First-principles data

At the transition-state theory on optB88-vdW//r2SCAN+rVV10 level, dicarbonyl(cyclopentadienyl)cobalt adsorbed on a full inhibitor layer of acetylacetone (enol) (bound by Hacac → C5H7O2* + ½ H2; 2.5 per nm²) on bare Ru(0001) (1.57 nm² cell) (remark: not checked against measurements; it binds more strongly between the inhibitors; rates may be too high at low temperature; with estimated vibrations) shows an Arrhenius Ea for molecular desorption at 250 °C of 0.72 eV, a log10[k_des,mol (s⁻¹)] at 150 °C of 8.6, a log10[k_des,mol (s⁻¹)] at 250 °C of 10.3 and a log10[k_des,mol (s⁻¹)] at 350 °C of 11.4.
According to ωB97X-D3(BJ), gaseous TiCl4(NMe3)⁻ (doublet, anion of: tetrachloro(trimethylamine)titanium) has a maximum Hirshfeld atomic spin population for Cl of 0.03 and a Hirshfeld spin population on the trimethylamine ligand of 0.02.
According to scalar-relativistic LDA, an isolated neutral Mo–Tc atom pair (lowest electronic state found, head-on collision, vs. center-of-mass energy) (remark: not checked against measurements) has a minimum approach distance at an energy of 1000 eV of 0.673 Å and a minimum approach distance at an energy of 3000 eV of 0.4776 Å.
At the ωB97M-V//r2SCAN+rVV10 level, H₂ adsorbed on monolayer WSe₂ (freestanding) (molecularly adsorbed at 0.66 per nm²) (remark: not checked against measurements) shows a binding energy to the surface (negative if bound) of -0.05 eV.